DFT results

Crystal, System, Functional, Remark, IAO partial charge on N in the ground state [e]
SiO2/Si3N4 stack, N atom (bonded to 1 N at 1.43 Å and 2 Si at 1.72 to 1.74 Å; 3.5 Å from the defect's centre; 3.0 Å into the amorphous Si3N4 from the interface) at interstitial O (charge 0; 0.5 Å into the amorphous Si3N4 from the interface) in a stack, HSE06, one small model of the interface, -0.75